First-principles data

an O vacancy near the interface of amorphous SiO2 on amorphous InGaZnO4 (model 2), 1.8 Å into the amorphous SiO2 from interface 1, total charge 0, reaction: Si-Si + NH3 → Si-NH2 + H-Si | DFT (r2SCAN) (remark: one path at one site in one model; may include a change elsewhere in the stack; more than one step, with one saddle converged; only H's modes are counted, with one too many at the saddle; not checked against measurements) | zero-point correction to the forward barrier (with hydrogen): -0.014 eV | zero-point correction to the forward barrier (with deuterium): -0.010 eV | zero-point correction to the reverse barrier (with hydrogen): 0.073 eV | zero-point correction to the reverse barrier (with deuterium): 0.051 eV | zero-point correction to the reaction energy (with hydrogen): -0.087 eV | zero-point correction to the reaction energy (with deuterium): -0.062 eV
near-interface Si dangling bond backed by three C, SiO2 on the polar faces of 4H-SiC, model 3, 0.6 Å into the 4H-SiC from interface 1, the Si face, (0001), of 4H-SiC against SiO2, total charge +1, reaction: Si-H + H on an anion → bare Si + H2 | DFT (r2SCAN) (remark: one path at one site in one model; the reactants have a lower arrangement; only H's modes are counted; the same calculation in HSE06 missed its lab check) | zero-point correction to the forward barrier (with hydrogen): -0.168 eV | zero-point correction to the forward barrier (with deuterium): -0.119 eV | zero-point correction to the reverse barrier (with hydrogen): 0.004 eV | zero-point correction to the reverse barrier (with deuterium): 0.003 eV | zero-point correction to the reaction energy (with hydrogen): -0.172 eV | zero-point correction to the reaction energy (with deuterium): -0.122 eV